{"formula": "the reaction SiH2I2* → SiH2I* + I* on Si-terminated NiSi2(111) precovered with 7.8 Cl per nm²", "case": "1.15 nm² cell", "xc": "r²SCAN+rVV10//rev-vdW-DF2", "remark": "not checked against measurements; the surface itself rearranges; the layer rearranges into a higher form than its reference, and a lower one may exist", "energy change of the surface reaction, each species adsorbed on its own [eV]": 2.03}
{"formula": "the reaction TaI2* → TaI* + I* on Al-terminated Al3Ta(110) precovered with 9.3 C per nm²", "case": "1.4 nm² cell", "xc": "optB88-vdW//rev-vdW-DF2", "remark": "this method puts whole depositions too far uphill; the surface itself rearranges; the layer rearranges into a lower form than its reference; a pose with a barely broken bond is lower; an adsorbed state may be short-lived; the layer has a lower arrangement that the search missed; the search may have missed a lower arrangement of the layer; may include a further rebuilding of the surface", "energy change of the surface reaction, each species adsorbed on its own [eV]": -0.63}
{"formula": "reaction Cu(P(CH3)3)(acac)* → Cu(P(CH3)3)* + acac* on Al/Cu-terminated η2-CuAl(001) (axes b < c < a)", "case": "acac: acetylacetonate", "xc": "rev-vdW-DF2", "remark": "this method puts whole depositions too far uphill", "energy change of the surface reaction, each species adsorbed on its own [eV]": -0.61}
{"formula": "reaction Hf(CH3O)(MeCp)2(CH3)(NH3)* → Hf(CH3O)(MeCp)2(CH3)* + NH3* on Hf/N-terminated HfN(100)", "xc": "r²SCAN+rVV10//rev-vdW-DF2", "remark": "this method puts whole depositions too far uphill", "energy change of the surface reaction, each species adsorbed on its own [eV]": -0.07}